Computed values

Q: What does r2SCAN give for MoGa2BaS6 (No. 1)?
A: The average volume per atom is 25.4 Å^3/atom.

Q: What does r2SCAN give for GaCo2Ge (No. 225)?
A: The enthalpy of formation is -0.06 eV atom⁻¹.

Q: What does r2SCAN+U give for VNb2O4 (No. 12)?
A: The crystal density is 6.04 g/cc and the density of states at the Fermi energy is 0.117 per eV per atom.

Q: What does PBEsol give for CrPoBr (No. 11)?
A: The magnetization μ_0M (PBEsol) is 0.00 T.

Task: estimate the r2SCAN result for the (101) surface of Ba3Sr2La10Al6Mo4O35 (Immm).
Answer: ionization potential 3.73 eV

Task: estimate the r2SCAN+U result for ScCoNiF7 (No. 2).
Answer: enthalpy of formation -3.09 eV atom⁻¹

Task: estimate the r2SCAN+U result for TiNiBaO4 (No. 139).
Answer: total magnetic moment per atom 0.00 μB per atom

Task: estimate the r2SCAN result for Co2SiPN4 (I-4).
Answer: calculated smallest direct band-gap energy Eg,dir 0.73 eV